Simulation summary

Formula & Space group & Case & Method & Mean separation of the defect's boron atom from 3 neighbouring carbon atoms [Å] & net integrated spin magnetization [Bohr magnetons] \\
\hline
4H-silicon carbide & #186 & scandium substituting for silicon paired with boron substituting for silicon, 4H host, defect with charge -1 and Cs point-group symmetry & r2SCAN meta-GGA & 1.724 & 1 \\